DFT results

[BSE on r²SCAN] AlLiS4Sn [Imma]: linear dichroism of the S K edge = 0.29 Mb, depth of the S K edge's first peak under the conduction band by the Bethe-Salpeter equation = 0.0 eV
[BSE on r²SCAN] chalcopyrite CuGaS2: linear dichroism of the S K edge = 0.05 Mb, depth of the S K edge's first peak under the conduction band by the Bethe-Salpeter equation = 0.0 eV
[BSE on r²SCAN] Sb2OSeS [C2/m]: linear dichroism of the S K edge = 0.30 Mb, depth of the S K edge's first peak under the conduction band by the Bethe-Salpeter equation = -0.9 eV
[BSE on r²SCAN] BiRhS [P213]: linear dichroism of the S K edge = 0.00 Mb, depth of the S K edge's first peak under the conduction band by the Bethe-Salpeter equation = -0.4 eV
[BSE on r²SCAN] S3Sb4Se3 [Pmc21]: linear dichroism of the S K edge = 0.24 Mb, depth of the S K edge's first peak under the conduction band by the Bethe-Salpeter equation = -0.7 eV
[BSE on r²SCAN] Ag2Al2S3Se [C2]: linear dichroism of the S K edge = 0.07 Mb, depth of the S K edge's first peak under the conduction band by the Bethe-Salpeter equation = -0.9 eV
[BSE on r²SCAN] AgInS4Zn2 [I-42m]: linear dichroism of the S K edge = 0.05 Mb, depth of the S K edge's first peak under the conduction band by the Bethe-Salpeter equation = -2.3 eV
[BSE on r²SCAN] Dy4S4Te3 [C2/m]: linear dichroism of the S K edge = 0.15 Mb, depth of the S K edge's first peak under the conduction band by the Bethe-Salpeter equation = -2.9 eV